Computed values

PBEsol gives a two-dimensional crystal of GeSe an electron affinity of 3.48 eV.
PBEsol predicts that a sheet of WMoS2Se2 (+1.6% biaxial strain in its plane) (remark: doubtful) has an electron affinity of 4.01 eV.
PBEsol gives a sheet of Hf2N2IBr (remark: doubtful) an electron affinity of 4.28 eV.
HSE06@PBE predicts that a two-dimensional crystal of ordered W₀.₅Mo₀.₅O₃ (+2% uniaxial strain in its plane, at right angles to a shortest lattice vector, other dimensions held) (remark: doubtful) has an electron affinity of 6.76 eV.
HSE06 predicts that a sheet of MoSTe (remark: doubtful) has an electron affinity of 4.74 eV.
PBE predicts that a two-dimensional crystal of OPb (+2% uniaxial strain along a shortest lattice vector, other dimensions held) has an electron affinity of 2.09 eV.
HSEsol predicts that a two-dimensional crystal of AlCuTe₂ (+3% uniaxial strain in its plane, at right angles to a shortest lattice vector) has an electron affinity of 3.44 eV.
PBEsol gives a sheet of MnSb2F12 (+1.5% uniaxial strain in its plane, at right angles to a shortest lattice vector) an electron affinity of 6.18 eV.
PBEsol predicts that a sheet of Pb2SSe (remark: doubtful) has an electron affinity of 3.07 eV.
r²SCAN+rVV10 gives a two-dimensional crystal of GeMgO₄Sn₂ (+1.6% uniaxial strain along a shortest lattice vector) (remark: doubtful) an electron affinity of 2.13 eV.
PBEsol gives a sheet of PtPdS4 (-3% biaxial strain in its plane) an electron affinity of 5.09 eV.
PBEsol gives a two-dimensional crystal of Bi₂MgSe₄ an electron affinity of 4.22 eV.
rSCAN predicts that a two-dimensional crystal of Se₂W has an electron affinity of 3.73 eV.
LDA predicts that a two-dimensional crystal of HgPbSe₂ (-0.75% biaxial strain in its plane) (remark: doubtful) has an electron affinity of 5.17 eV.
PBE predicts that a sheet of PbSnS2 (+0.75% biaxial strain in its plane) (remark: doubtful) has an electron affinity of 3.32 eV.
LDA predicts that a two-dimensional crystal of SSeZr (on the lattice of SnSSe) has an electron affinity of 5.41 eV.
PBE predicts that a two-dimensional crystal of AgBr (on the lattice of AgI) has an electron affinity of 4.40 eV.
HSE06@PBE predicts that a two-dimensional crystal of Bi₂S₃ has an electron affinity of 5.13 eV.
PBE gives a two-dimensional crystal of Ga₆SSe₂Te₃ (+1% biaxial strain in its plane) (remark: doubtful) an electron affinity of 4.19 eV.
PBE gives a two-dimensional crystal of MoSeTe (remark: doubtful) an electron affinity of 4.22 eV.
r2SCAN gives a two-dimensional crystal of S₄Se₂Sn₂V (remark: doubtful) an electron affinity of 6.02 eV.
WC predicts that a two-dimensional crystal of InSbSeTe₂ (remark: doubtful) has an electron affinity of 4.95 eV.
HSE06@PBE gives a two-dimensional crystal of GaS an electron affinity of 3.50 eV.
PW91+U predicts that a two-dimensional crystal of Cu₂S₄W (+4% uniaxial strain in its plane, at right angles to a shortest lattice vector) has an electron affinity of 4.34 eV.
rev-vdW-DF2 gives a two-dimensional crystal of Hf₂S₃Se₃Ti (+3% biaxial strain in its plane) an electron affinity of 5.49 eV.
r2SCAN gives a two-dimensional crystal of PtS₂Se₂Zr (remark: doubtful) an electron affinity of 5.28 eV.
PBEsol+D3(BJ) predicts that a two-dimensional crystal of As₂Te₃ (+0.75% uniaxial strain along a shortest lattice vector) has an electron affinity of 4.20 eV.
r2SCAN predicts that a two-dimensional crystal of BN (+0.75% biaxial strain in its plane) has an electron affinity of 0.82 eV.
rev-vdW-DF2 gives a two-dimensional crystal of BiBrS an electron affinity of 5.41 eV.
PBE gives a two-dimensional crystal of C (+3% uniaxial strain along a shortest lattice vector) an electron affinity of 4.52 eV.
PBE predicts that a two-dimensional crystal of In₆S₅Te (remark: doubtful) has an electron affinity of 4.38 eV.
PBE+SOC predicts that a two-dimensional crystal of AsSSbTe₂ (-2% biaxial strain in its plane) has an electron affinity of 4.04 eV.